1. Ruddlesden–Popper Sr₃Ti₂O₇, gold dopant on a titanium site, 1 in every 8 substituted: AK13 calculated maximum bandgap in the neighbourhood of the Fermi energy 0.849 eV, calculated energy gap between occupied and unoccupied states 0.000 eV [lab value: undoped Sr3Ti2O7 (layered perovskite, I4/mmm): band gap = 3.2 eV]
2. Mg₃Cd₂Zn₂O₇ (Cm, no. 8), silver dopant on a zinc site (site 1 of 2), 1 in every 6 substituted: PBEsol net μ_spin per cell 1 Bohr magnetons, highest spin magnetic moment among all atomic sites 0.287 Bohr magnetons
3. MgScCu₂ (Fm3̄m, no. 225), (110) surface, 4.5 Å thick film: r2SCAN calculated band gap Eg 0.0 eV
4. PtCu3Zn4 (Pmma), Al substituting for Zn (site 2 of 2), 1 in 16: PBEsol density of electronic states g(E) within roughly 0.4 eV on either side of the Fermi level 0.296 states/eV per atom